Crystal, Space group, Case, Functional, Result
DyPtSn, P6̄2m, -, "Meep, on r2SCAN", dense L/S contrast of the mask 93.7 %; reticle-induced offset in best focus between two pitches 8.9 nm
SrLa₂Ga₆, P6/mmm, -, r2SCAN, bulk modulus 63 GPa
TaW7, P4/mmm, (312) surface, r2SCAN+rVV10, workfunction 4.35 eV
Ni₅Si, Cmmm, (1 5 1) surface, r2SCAN, workfunction 4.81 eV
CdAl₄Sb₄S, Cm, temperature: 300, r2SCAN, phonon thermal conductivity along the c axis at room temperature from r2SCAN Boltzmann transport calculations 6.68 W/mK
In₃GaBi₄, P4̄3m, (1 1 0) surface, r2SCAN+rVV10, surface energy γ 0.46 J/m2
LiGeSbTe₃, P3m1, -, r2SCAN+rVV10, bulk modulus 37 GPa
GaGeO₃, P3̄1m, -, "r2SCAN, harmonic", "min. optical phonon freq. at Γ (DFT-r2SCAN, neg. if imag.) 144 cm-1; maximum Γ-point phonon frequency ω_max (r²SCAN, no non-analytic term correction) 797 cm-1; r2SCAN minimum phonon frequency ω_min over cell-doubling modes (< 0 if imaginary) 51 cm-1; most negative vibrational frequency with the r2SCAN meta-GGA (0 if all frequencies are real) 0 cm-1; maximum phonon frequency (r2SCAN) 798 cm-1; mean vibrational frequency from the r²SCAN functional 395 cm-1"